First-principles data

low-density amorphous InGaZnO₄ (5.24 g/cm³), O atom (bonded to 1 In, 1 Ga and 1 Zn; 2.76 Å from the defect) at an O vacancy holding one H (charge +1; as H on metal; the missing O was bonded to 1 In, 2 Ga and 1 Zn; nearest metals Ga at 2.0 Å, Ga at 2.0 Å, Zn at 2.1 Å, In at 2.4 Å and Zn at 3.7 Å) | LAK on r2SCAN geometries (remark: such values missed their lab check; a learned potential made the glass; the structure isn't a minimum in HSE06) | ¹⁷O quadrupolar coupling constant C_Q -2.41 MHz